Calculated properties

A Ge atom (bonded to 3 Cu of the surface) of reacted GeI4 (split into GeI (on Cu) and 3 × I (on Cu)) on bare Cu(111) surface (surface coverage 1.14 nm⁻²) was studied in RPBE ΔSCF on r²SCAN+rVV10 geometries (remark: not checked against measurements; a 3p hole stands in for the 3d one; other products may be lower), where its germanium 3d5/2 core-electron binding energy shift (ΔCEBE) from Ge bonded to 4 I in gaseous GeI₄, after addition of the work function of the surface without adsorbate equals -4.31 eV.